| formula | case | theory | remark | principal ⁶⁹Ga hyperfine value (smallest in size) [MHz] | principal ⁶⁹Ga hyperfine value (middle in size) [MHz] | principal ⁶⁹Ga hyperfine value (largest in size) [MHz] |
|---|---|---|---|---|---|---|
| GaN (gallium nitride) | manganese atom occupying a gallium lattice site paired with an indium atom occupying a gallium lattice site (Mn(Ga)–In(Ga)), charge 0, spin 2, about Cs symmetry, nucleus: Ga with 4 N at 1.94 to 1.96 Å, 3.13 Å from the atom with the most spin, mean of 2 alike | hybrid DFT (HSE06) | the isotropic part lacks core polarization | 9.16 | 9.42 | 11.5 |